{"formula": "cubic BaO8SrY4", "sg": "F-43m", "xc": "PBEsol", "compression modulus [GPa]": 114}
{"formula": "ZrMo3Ga2C2", "sg": "P3m1", "xc": "r2SCAN", "formation energy [eV/atom]": -0.34}